DFT results

At the HSE06 level, a neutral H interstitial ($\mathrm{H_{i}}$) in AlIn$_3$Sb$_4$ in P$\bar{1}$ (32-atom simulation cell) shows an average DOS within approximately ±0.4 eV of the Fermi level of 0.464 states/eV per atom.
According to GAM, MoSi2-type PdTi$_2$ has an average DOS within approximately ±0.4 eV of the Fermi level of 0.816 states/eV per atom.
At the MGGAC level, substitutional Sr on the Y site ($\mathrm{Sr_{Y}}$) in Al$_6$Y in P4/nbm (site fraction 1/4) shows an average DOS within approximately ±0.4 eV of the Fermi level of 0.245 states/eV per atom.
According to optB88-vdW, a neutral H interstitial in TiMo5Pt2 in P-4m2 (32-atom cell) has an average DOS within approximately ±0.4 eV of the Fermi level of 0.988 states/eV per atom.